Computed values

[r²SCAN+rVV10] Tl2OsBr4F2 [C2/m]: electron band mass = 11.00 mₑ
[r2SCAN meta-GGA] Cs2H2As2O7 [#15]: electron band mass = 0.55 mₑ
[r²SCAN+rVV10] Hg2Cd3SeS4 [#119]: electron band mass = 0.09 mₑ
[r²SCAN+rVV10] Cs2RbAg3Sb2 [#166]: electron band mass = 0.43 mₑ
[r²SCAN+U+rVV10] K2MnCl5 [#107]: electron band mass = 3.80 mₑ
[r²SCAN+rVV10] KCd3Cl7·4H2O [#11]: electron band mass = 0.44 mₑ
[r²SCAN+rVV10] K3Na3CuBr8 [#12]: electron band mass = 7.40 mₑ
[r²SCAN+rVV10] C5H9NO5Rh [P-1]: electron band mass = 19.00 mₑ
[r²SCAN+rVV10] Mg2Cd3TeS4 [#119]: electron band mass = 0.20 mₑ
[r2SCAN meta-GGA] Rb3Pr2NdO6 [#12]: electron band mass = 0.62 mₑ
[r²SCAN+rVV10] C14H22Cd2N6O12 [#2]: electron band mass = 29.00 mₑ
[r2SCAN meta-GGA] ordered Mg0.75Cd0.25O [#31]: electron band mass = 0.35 mₑ
[r2SCAN meta-GGA] LaCuSnSeS2 [#63]: electron band mass = 0.96 mₑ
[r²SCAN+rVV10] Ba3AsN [#194]: electron band mass = 0.42 mₑ
[r2SCAN meta-GGA] Na2PtTeO6 [P-31c]: electron band mass = 2.00 mₑ
[r²SCAN+rVV10] TlErSe2 [R-3m]: electron band mass = 0.84 mₑ
[r²SCAN+rVV10] PdPtBr6 [#162]: electron band mass = 5.20 mₑ
[r²SCAN+rVV10] Fr2NbIBr5 [#107]: electron band mass = 2.10 mₑ
[r²SCAN+rVV10] RbTl2InBr6 [#148]: electron band mass = 3.80 mₑ
[r²SCAN+rVV10] SnH2F4 [#9]: electron band mass = 1.60 mₑ
[r²SCAN+rVV10] C42H22N8O2 [#5]: electron band mass = 3.10 mₑ
[r2SCAN meta-GGA] Yb2O2(SO4) [#15]: electron band mass = 14.00 mₑ
[r²SCAN+rVV10] C16H6F10N2 [#2]: electron band mass = 11.00 mₑ
[r²SCAN+rVV10] C11H14N2O5 [P21]: electron band mass = 3.50 mₑ
[r2SCAN meta-GGA] Cu6ZrWS8 [#216]: electron band mass = 2.60 mₑ
[r2SCAN meta-GGA] AgCrSnSe4 [#74]: electron band mass = 0.20 mₑ
[r2SCAN meta-GGA] La3As2O7Cl [P42/mnm]: electron band mass = 1.20 mₑ
[r²SCAN+rVV10] C36H30As2N2O4Pd [#2]: electron band mass = 7.70 mₑ
[r²SCAN+U] Ba3CrZr2O9 [#12]: electron band mass = 1.30 mₑ
[r2SCAN meta-GGA] B2 sodium chloride [#221]: electron band mass = 0.39 mₑ
[r²SCAN+U+rVV10] Na4AgVCl8 [#65]: electron band mass = 23.00 mₑ
[r²SCAN+rVV10] Tl5BrF4 [#12]: electron band mass = 0.32 mₑ